MnP4O11 (P-1, triclinic) by r2SCAN+U shifted to the HSE06 gap => threshold energy for direct absorption of 1 per micrometer 6.52 eV, calculated E_onset − Eg 1.28 eV, threshold energy for direct absorption of 10 per micrometer 8.55 eV, α_dir(589 nm) 0.00 per μm, photovoltaic efficiency limit of a 0.5 μm film from direct optical transitions 0.0 %
NaBiWMoO8 (I-4, tetragonal) by r2SCAN shifted to the HSE06 gap => threshold energy for direct absorption of 1 per micrometer 4.28 eV, calculated E_onset − Eg 0.54 eV, threshold energy for direct absorption of 10 per micrometer 4.28 eV, α_dir(589 nm) 0.00 per μm, photovoltaic efficiency limit of a 0.5 μm film from direct optical transitions 0.0 %
InTa7O19 (P-6c2, hexagonal) by r2SCAN shifted to the HSE06 gap => threshold energy for direct absorption of 1 per micrometer 4.23 eV, calculated E_onset − Eg 0.58 eV, threshold energy for direct absorption of 10 per micrometer 4.94 eV, α_dir(589 nm) 0.00 per μm, photovoltaic efficiency limit of a 0.5 μm film from direct optical transitions 0.2 %
NaBi2SbO6 (R3, rhombohedral) by r2SCAN shifted to the HSE06 gap + SOC => threshold energy for direct absorption of 1 per micrometer 3.79 eV, calculated E_onset − Eg 0.04 eV, threshold energy for direct absorption of 10 per micrometer 3.83 eV, α_dir(589 nm) 0.00 per μm, photovoltaic efficiency limit of a 0.5 μm film from direct optical transitions 0.3 %
FrAg2Br3 (Cmcm, orthorhombic) by r2SCAN+rVV10 shifted to the HSE06 gap => threshold energy for direct absorption of 1 per micrometer 3.24 eV, calculated E_onset − Eg 0.07 eV, threshold energy for direct absorption of 10 per micrometer 4.15 eV, α_dir(589 nm) 0.00 per μm, photovoltaic efficiency limit of a 0.5 μm film from direct optical transitions 2.6 %
Cs2CaTa2O7 (I4/mmm, tetragonal) by r2SCAN shifted to the HSE06 gap => threshold energy for direct absorption of 1 per micrometer 4.74 eV, calculated E_onset − Eg 1.18 eV, threshold energy for direct absorption of 10 per micrometer 5.36 eV, α_dir(589 nm) 0.00 per μm, photovoltaic efficiency limit of a 0.5 μm film from direct optical transitions 0.0 %
K2NaPuCl6 (P2_1/c, monoclinic) by r2SCAN+rVV10 shifted to the HSE06 gap => threshold energy for direct absorption of 1 per micrometer 6.09 eV, calculated E_onset − Eg 2.34 eV, threshold energy for direct absorption of 10 per micrometer 6.34 eV, α_dir(589 nm) 0.00 per μm, photovoltaic efficiency limit of a 0.5 μm film from direct optical transitions 0.0 %
LiLaS2 (P2_1/c, monoclinic) by r2SCAN shifted to the HSE06 gap => threshold energy for direct absorption of 1 per micrometer 3.44 eV, calculated E_onset − Eg 0.64 eV, threshold energy for direct absorption of 10 per micrometer 3.96 eV, α_dir(589 nm) 0.00 per μm, photovoltaic efficiency limit of a 0.5 μm film from direct optical transitions 1.3 %
LiUO2(AsO4)·4H2O (P4/n, tetragonal) by r2SCAN shifted to the HSE06 gap + SOC => threshold energy for direct absorption of 1 per micrometer 4.79 eV, calculated E_onset − Eg 0.11 eV, threshold energy for direct absorption of 10 per micrometer 5.73 eV, α_dir(589 nm) 0.00 per μm, photovoltaic efficiency limit of a 0.5 μm film from direct optical transitions 0.0 %
Li2NdDyO2Se2 (P4mm, tetragonal) by r2SCAN shifted to the HSE06 gap (remark: 4f levels left out) => threshold energy for direct absorption of 1 per micrometer 4.36 eV, calculated E_onset − Eg 0.86 eV, threshold energy for direct absorption of 10 per micrometer 4.48 eV, α_dir(589 nm) 0.00 per μm, photovoltaic efficiency limit of a 0.5 μm film from direct optical transitions 0.2 %
C10H8O5 (P-1, triclinic) by r2SCAN+rVV10 shifted to the HSE06 gap => threshold energy for direct absorption of 1 per micrometer 4.00 eV, calculated E_onset − Eg 0.00 eV, threshold energy for direct absorption of 10 per micrometer 4.06 eV, α_dir(589 nm) 0.00 per μm, photovoltaic efficiency limit of a 0.5 μm film from direct optical transitions 0.0 %
BaPb3Cl8 (I4/mmm, tetragonal) by r2SCAN shifted to the HSE06 gap + SOC => threshold energy for direct absorption of 1 per micrometer 4.40 eV, calculated E_onset − Eg 0.60 eV, threshold energy for direct absorption of 10 per micrometer 4.58 eV, α_dir(589 nm) 0.00 per μm, photovoltaic efficiency limit of a 0.5 μm film from direct optical transitions 0.0 %
Ge2PoO6 (P-31m) by r2SCAN shifted to the HSE06 gap => threshold energy for direct absorption of 1 per micrometer 4.16 eV, calculated E_onset − Eg 0.16 eV, threshold energy for direct absorption of 10 per micrometer 4.42 eV, α_dir(589 nm) 0.00 per μm, photovoltaic efficiency limit of a 0.5 μm film from direct optical transitions 0.0 %
Ba4CaF10 (I4/m) by r2SCAN shifted to the HSE06 gap => threshold energy for direct absorption of 1 per micrometer 8.90 eV, calculated E_onset − Eg 0.19 eV, threshold energy for direct absorption of 10 per micrometer 9.49 eV, α_dir(589 nm) 0.00 per μm, photovoltaic efficiency limit of a 0.5 μm film from direct optical transitions 0.0 %
ZnBeS2 (P3m1, trigonal) by r2SCAN shifted to the HSE06 gap => threshold energy for direct absorption of 1 per micrometer 4.50 eV, calculated E_onset − Eg 0.28 eV, threshold energy for direct absorption of 10 per micrometer 5.52 eV, α_dir(589 nm) 0.00 per μm, photovoltaic efficiency limit of a 0.5 μm film from direct optical transitions 0.0 %
Sr2AgF6 (Cmce, orthorhombic) by r2SCAN shifted to the HSE06 gap => threshold energy for direct absorption of 1 per micrometer 4.46 eV, calculated E_onset − Eg 1.31 eV, threshold energy for direct absorption of 10 per micrometer 5.14 eV, α_dir(589 nm) 0.00 per μm, photovoltaic efficiency limit of a 0.5 μm film from direct optical transitions 0.0 %
SrZnCo2F8 (P2/m) by r2SCAN+U shifted to the HSE06 gap => threshold energy for direct absorption of 1 per micrometer 5.45 eV, calculated E_onset − Eg 0.44 eV, threshold energy for direct absorption of 10 per micrometer 7.19 eV, α_dir(589 nm) 0.00 per μm, photovoltaic efficiency limit of a 0.5 μm film from direct optical transitions 0.0 %
ZnVO3 (P-1) by r2SCAN+U shifted to the HSE06 gap => threshold energy for direct absorption of 1 per micrometer 3.15 eV, calculated E_onset − Eg 0.13 eV, threshold energy for direct absorption of 10 per micrometer 3.55 eV, α_dir(589 nm) 0.00 per μm, photovoltaic efficiency limit of a 0.5 μm film from direct optical transitions 2.6 %
C2H8NBr (P2_1/m, monoclinic) by r2SCAN+rVV10 shifted to the HSE06 gap => threshold energy for direct absorption of 1 per micrometer 6.30 eV, calculated E_onset − Eg 0.03 eV, threshold energy for direct absorption of 10 per micrometer 6.73 eV, α_dir(589 nm) 0.00 per μm, photovoltaic efficiency limit of a 0.5 μm film from direct optical transitions 0.0 %
C14H26MnO20S2 (P-1) by r2SCAN+U+rVV10 shifted to the HSE06 gap => threshold energy for direct absorption of 1 per micrometer 4.16 eV, calculated E_onset − Eg 0.53 eV, threshold energy for direct absorption of 10 per micrometer 4.49 eV, α_dir(589 nm) 0.00 per μm, photovoltaic efficiency limit of a 0.5 μm film from direct optical transitions 0.0 %
Na2CuMgF6 (P2_1/c, monoclinic) by r2SCAN shifted to the HSE06 gap => threshold energy for direct absorption of 1 per micrometer 4.56 eV, calculated E_onset − Eg 0.16 eV, threshold energy for direct absorption of 10 per micrometer 7.48 eV, α_dir(589 nm) 0.00 per μm, photovoltaic efficiency limit of a 0.5 μm film from direct optical transitions 0.0 %
C8H11Cl2O2PPd (P-1) by r2SCAN+rVV10 shifted to the HSE06 gap => threshold energy for direct absorption of 1 per micrometer 3.91 eV, calculated E_onset − Eg 0.07 eV, threshold energy for direct absorption of 10 per micrometer 4.16 eV, α_dir(589 nm) 0.00 per μm, photovoltaic efficiency limit of a 0.5 μm film from direct optical transitions 0.1 %
CsRb2MgF5 (Immm, orthorhombic) by r2SCAN shifted to the HSE06 gap => threshold energy for direct absorption of 1 per micrometer 8.00 eV, calculated E_onset − Eg 0.16 eV, threshold energy for direct absorption of 10 per micrometer 9.26 eV, α_dir(589 nm) 0.00 per μm, photovoltaic efficiency limit of a 0.5 μm film from direct optical transitions 0.0 %
AgCO2N3 (Pbcm, orthorhombic) by r2SCAN shifted to the HSE06 gap => threshold energy for direct absorption of 1 per micrometer 4.06 eV, calculated E_onset − Eg 0.07 eV, threshold energy for direct absorption of 10 per micrometer 4.62 eV, α_dir(589 nm) 0.00 per μm, photovoltaic efficiency limit of a 0.5 μm film from direct optical transitions 0.0 %
orthorhombic sodium hydroxide by r2SCAN+rVV10 shifted to the HSE06 gap => threshold energy for direct absorption of 1 per micrometer 4.94 eV, calculated E_onset − Eg 0.03 eV, threshold energy for direct absorption of 10 per micrometer 5.74 eV, α_dir(589 nm) 0.00 per μm, photovoltaic efficiency limit of a 0.5 μm film from direct optical transitions 0.0 %
KTl(BH4)2 (R-3m) by r2SCAN shifted to the HSE06 gap => threshold energy for direct absorption of 1 per micrometer 5.79 eV, calculated E_onset − Eg 0.42 eV, threshold energy for direct absorption of 10 per micrometer 6.00 eV, α_dir(589 nm) 0.00 per μm, photovoltaic efficiency limit of a 0.5 μm film from direct optical transitions 0.0 %
Hf(HPO4)2·H2O (P21/c) by r2SCAN+rVV10 shifted to the HSE06 gap => threshold energy for direct absorption of 1 per micrometer 7.74 eV, calculated E_onset − Eg 0.06 eV, threshold energy for direct absorption of 10 per micrometer 7.85 eV, α_dir(589 nm) 0.00 per μm, photovoltaic efficiency limit of a 0.5 μm film from direct optical transitions 0.0 %
Cs3HoF6 (C2/m, monoclinic) by r2SCAN shifted to the HSE06 gap (remark: 4f levels left out) => threshold energy for direct absorption of 1 per micrometer 8.36 eV, calculated E_onset − Eg 0.22 eV, threshold energy for direct absorption of 10 per micrometer 9.47 eV, α_dir(589 nm) 0.00 per μm, photovoltaic efficiency limit of a 0.5 μm film from direct optical transitions 0.0 %
AgIn(SO4)2 (R-3, rhombohedral) by r2SCAN shifted to the HSE06 gap => threshold energy for direct absorption of 1 per micrometer 5.84 eV, calculated E_onset − Eg 0.93 eV, threshold energy for direct absorption of 10 per micrometer 7.10 eV, α_dir(589 nm) 0.00 per μm, photovoltaic efficiency limit of a 0.5 μm film from direct optical transitions 0.0 %
CsCr(SO4)2 (P-3) by r2SCAN+U shifted to the HSE06 gap => threshold energy for direct absorption of 1 per micrometer 5.03 eV, calculated E_onset − Eg 0.06 eV, threshold energy for direct absorption of 10 per micrometer 5.27 eV, α_dir(589 nm) 0.00 per μm, photovoltaic efficiency limit of a 0.5 μm film from direct optical transitions 0.0 %
Y4Ti2Nb2O15 (Imm2, orthorhombic) by r2SCAN shifted to the HSE06 gap => threshold energy for direct absorption of 1 per micrometer 4.31 eV, calculated E_onset − Eg 0.08 eV, threshold energy for direct absorption of 10 per micrometer 4.44 eV, α_dir(589 nm) 0.00 per μm, photovoltaic efficiency limit of a 0.5 μm film from direct optical transitions 0.0 %
K2U(PO4)2 (P-3, trigonal) by r2SCAN+U shifted to the HSE06 gap => threshold energy for direct absorption of 1 per micrometer 4.08 eV, calculated E_onset − Eg 0.52 eV, threshold energy for direct absorption of 10 per micrometer 6.21 eV, α_dir(589 nm) 0.00 per μm, photovoltaic efficiency limit of a 0.5 μm film from direct optical transitions 0.1 %